Calculated properties

- K-for-Ti substitution in amorphous Ti42Si8N50, unweighted average over sites: PBEsol on r2SCAN geometries (remark: not checked against measurements; a learned potential made the glass) energy of substitution with K and Ti chemical potentials taken from the bulk elements 3.36 eV
- Ir-substituted NiSi2(111) (Si-terminated, one Si → Ir, site depth 3.0 Å): RPBE on rescaled rev-vdW-DF2 geometries (remark: the same calculation in rev-vdW-DF2 missed its lab check on pure metals) ΔE_sub (Ir from Ir(s), Si to Si(s)) 0.20 eV, segregation energy relative to the equivalent site 4.6 Å below the surface (negative if this site is favored) 0.32 eV
- S substituting for one Si atom at a depth of 3.3 Å in Ni/Si-terminated NiSi(010), axes chosen so that b < a < c: RPBE on rescaled rev-vdW-DF2 geometries (remark: the same calculation in rev-vdW-DF2 missed its lab check on pure metals) substitution energy ΔE_sub (S reservoir: H2S gas minus H2, Si reservoir: solid Si) 1.47 eV, segregation energy relative to the equivalent site 5.0 Å below the surface (negative if this site is favored) 0.04 eV
- Ag substituting for one Ru atom at a depth of 4.2 Å in Al/Ru-terminated RuAl(110): r2SCAN+rVV10 on rescaled rev-vdW-DF2 geometries (remark: the same calculation in rev-vdW-DF2 missed its lab check on pure metals; the slab may have a lower magnetic state) ΔE_sub (Ag from Ag(s), Ru to Ru(s)) 0.67 eV
- Ir in place of one W atom 5.1 Å below the Si-terminated tetragonal WSi2(112) surface: BEEF-vdW on rescaled rev-vdW-DF2 geometries (remark: the same calculation in rev-vdW-DF2 missed its lab check on pure metals) ΔE_sub (Ir from Ir(s), W to W(s)) 0.11 eV
- Au-for-Ru substitution in amorphous Ru46W28N26, unweighted average over sites: DFT-r2SCAN (remark: not checked against measurements; a learned potential made the glass; only 2 sites gave a value) energy of substitution with Au and Ru chemical potentials taken from the bulk elements 0.69 eV
- Be-for-W substitution in amorphous Ni55W45, unweighted average over sites: PBEsol on r2SCAN geometries (remark: not checked against measurements; a learned potential made the glass; only 1 site gave a value) energy of substitution with Be and W chemical potentials taken from the bulk elements 0.19 eV
- Ir in place of one Cu atom in the top plane of the Cu(110) surface: rev-vdW-DF2 (remark: this method missed its lab check on pure metals) ΔE_sub (Ir from Ir(s), Cu to Cu(s)) 1.27 eV, segregation energy relative to the equivalent site 3.7 Å below the surface (negative if this site is favored) 1.03 eV
- Mg on Mo's site in amorphous MoN, mean over sites: DFT-r2SCAN (remark: not checked against measurements; a learned potential made the glass) energy of substitution with Mg and Mo chemical potentials taken from the bulk elements -0.23 eV
- Bi-for-W substitution in amorphous WSi2, unweighted average over sites: PBEsol on r2SCAN geometries (remark: not checked against measurements; a learned potential made the glass) energy of substitution with Bi and W chemical potentials taken from the bulk elements 3.62 eV
- Ta-for-Ti substitution in amorphous TiB2, unweighted average over sites: PBEsol on r2SCAN geometries (remark: not checked against measurements; a learned potential made the glass) energy of substitution with Ta and Ti chemical potentials taken from the bulk elements 0.56 eV
- Ge-for-W substitution in amorphous W2C, unweighted average over sites: PBEsol on r2SCAN geometries (remark: not checked against measurements; a learned potential made the glass) energy of substitution with Ge and W chemical potentials taken from the bulk elements 1.02 eV